low-density a-InGaZnO4 (ρ = 5.53 g/cm³), O atom (bonded to 2 In and 2 Zn; 3.30 Å from the defect) at an O vacancy (charge +2; the missing O was bonded to 3 In; nearest metals In at 2.3 Å, In at 2.4 Å, In at 3.0 Å, Ga at 3.5 Å and In at 3.6 Å); HSE06 on r2SCAN geometries (remark: such values missed their lab check; a learned potential made the glass; includes a lasting rearrangement of the glass); NQCC C_Q for ¹⁷O 1.16 MHz